Q: What does r2SCAN meta-GGA give for Si?
A: The net spin moment is 0.00 Bohr magnetons per atom.

Task: estimate the r2SCAN meta-GGA result for Ti6SiC4 (space group P63/mmc).
Answer: net spin moment 0.00 Bohr magnetons per atom

Q: What does r2SCAN+rVV10 give for 27R-SiC (space group R3m)?
A: The net spin moment is 0.00 Bohr magnetons per atom.

Task: estimate the r2SCAN+U result for FeAlF5 (space group Immm).
Answer: net spin moment 0.00 Bohr magnetons per atom